{"formula": "MgZrPt2Bi2", "sg": "I-42d", "xc": "r²SCAN", "Zr 4d partial density of states at the Fermi level per eV per Zr atom": 0.097, "Pt 5d partial density of states at the Fermi level per eV per Pt atom": 0.007, "Bi 6s partial density of states at the Fermi level per eV per Bi atom": 0.003, "Bi 6p partial density of states at the Fermi level per eV per Bi atom": 0.012}
{"formula": "NbRh2Au", "sg": "Pmmn", "xc": "r²SCAN", "Nb 4d partial density of states at the Fermi level per eV per Nb atom": 0.69, "Rh 4d partial density of states at the Fermi level per eV per Rh atom": 0.60, "Au 5d partial density of states at the Fermi level per eV per Au atom": 0.18}
{"formula": "AuSb2As2", "sg": "C2/m", "xc": "r2SCAN+rVV10", "Au 5d partial density of states at the Fermi level per eV per Au atom": 0.091, "Sb 5s partial density of states at the Fermi level per eV per Sb atom": 0.050, "Sb 5p partial density of states at the Fermi level per eV per Sb atom": 0.27, "As 4s partial density of states at the Fermi level per eV per As atom": 0.029, "As 4p partial density of states at the Fermi level per eV per As atom": 0.31}
{"formula": "magnesium iron iridium silicide (Mg₂FeIr₅Si₂)", "sg": "P4/mbm", "xc": "r²SCAN", "Fe 3d partial density of states at the Fermi level per eV per Fe atom": 0.16, "Ir 5d partial density of states at the Fermi level per eV per Ir atom": 0.29, "Si 3p partial density of states at the Fermi level per eV per Si atom": 0.14}
{"formula": "Sc₂Zr₂CBi₂", "sg": "I4/mmm", "xc": "r²SCAN", "Sc 3d partial density of states at the Fermi level per eV per Sc atom": 1.22, "Zr 4d partial density of states at the Fermi level per eV per Zr atom": 0.88, "C 2p partial density of states at the Fermi level per eV per C atom": 0.19, "Bi 6s partial density of states at the Fermi level per eV per Bi atom": 0.016, "Bi 6p partial density of states at the Fermi level per eV per Bi atom": 0.21}
{"formula": "Y₇NBr₁₂", "sg": "R-3", "xc": "r2SCAN+rVV10", "Y 4d partial density of states at the Fermi level per eV per Y atom": 0.84, "N 2p partial density of states at the Fermi level per eV per N atom": 0.012, "Br 4p partial density of states at the Fermi level per eV per Br atom": 0.045}
{"formula": "intermetallic Ag₅Au₇", "sg": "C2/m", "xc": "r²SCAN", "Ag 4d partial density of states at the Fermi level per eV per Ag atom": 0.043, "Au 5d partial density of states at the Fermi level per eV per Au atom": 0.071}
{"formula": "magnesium nickel palladium nitride (MgNi₂PdN)", "sg": "P4/mmm", "xc": "r²SCAN", "Ni 3d partial density of states at the Fermi level per eV per Ni atom": 0.88, "Pd 4d partial density of states at the Fermi level per eV per Pd atom": 0.14, "N 2p partial density of states at the Fermi level per eV per N atom": 0.47}
{"formula": "intermetallic La₇Ru₂Sn₂", "sg": "Imm2", "xc": "r²SCAN", "La 5d partial density of states at the Fermi level per eV per La atom": 0.97, "La 4f partial density of states at the Fermi level per eV per La atom": 0.093, "Ru 4d partial density of states at the Fermi level per eV per Ru atom": 0.31, "Sn 5s partial density of states at the Fermi level per eV per Sn atom": 0.016, "Sn 5p partial density of states at the Fermi level per eV per Sn atom": 0.30}
{"formula": "intermetallic Hf₂FePt", "sg": "P4/mmm", "xc": "r²SCAN", "Hf 5d partial density of states at the Fermi level per eV per Hf atom": 0.57, "Fe 3d partial density of states at the Fermi level per eV per Fe atom": 0.43, "Pt 5d partial density of states at the Fermi level per eV per Pt atom": 0.25}
{"formula": "hexagonal MnNiGa", "xc": "r²SCAN", "Mn 3d partial density of states at the Fermi level per eV per Mn atom": 0.30, "Ni 3d partial density of states at the Fermi level per eV per Ni atom": 0.40, "Ga 4s partial density of states at the Fermi level per eV per Ga atom": 0.039, "Ga 4p partial density of states at the Fermi level per eV per Ga atom": 0.31}
{"formula": "YIrCuSi2", "sg": "I-4m2", "xc": "r²SCAN", "Y 4d partial density of states at the Fermi level per eV per Y atom": 0.71, "Ir 5d partial density of states at the Fermi level per eV per Ir atom": 0.76, "Cu 3d partial density of states at the Fermi level per eV per Cu atom": 0.19, "Si 3p partial density of states at the Fermi level per eV per Si atom": 0.34}
{"formula": "Sc10Sn3As3", "sg": "P-62m", "xc": "r²SCAN", "Sc 3d partial density of states at the Fermi level per eV per Sc atom": 0.91, "Sn 5s partial density of states at the Fermi level per eV per Sn atom": 0.004, "Sn 5p partial density of states at the Fermi level per eV per Sn atom": 0.071, "As 4s partial density of states at the Fermi level per eV per As atom": 0.004, "As 4p partial density of states at the Fermi level per eV per As atom": 0.042}
{"formula": "intermetallic Zr₂PtAl", "sg": "Amm2", "xc": "r²SCAN", "Zr 4d partial density of states at the Fermi level per eV per Zr atom": 1.35, "Pt 5d partial density of states at the Fermi level per eV per Pt atom": 0.36, "Al 3p partial density of states at the Fermi level per eV per Al atom": 0.34}
{"formula": "lanthanum rhodium boride (La₂RhB₁₀)", "sg": "Pbam", "xc": "r²SCAN", "La 5d partial density of states at the Fermi level per eV per La atom": 0.36, "La 4f partial density of states at the Fermi level per eV per La atom": 0.081, "Rh 4d partial density of states at the Fermi level per eV per Rh atom": 0.39, "B 2p partial density of states at the Fermi level per eV per B atom": 0.095}
{"formula": "Sc4Rh2PdIn", "sg": "R-3m", "xc": "r²SCAN", "Sc 3d partial density of states at the Fermi level per eV per Sc atom": 0.48, "Rh 4d partial density of states at the Fermi level per eV per Rh atom": 0.45, "Pd 4d partial density of states at the Fermi level per eV per Pd atom": 0.29, "In 5s partial density of states at the Fermi level per eV per In atom": 0.059, "In 5p partial density of states at the Fermi level per eV per In atom": 0.48}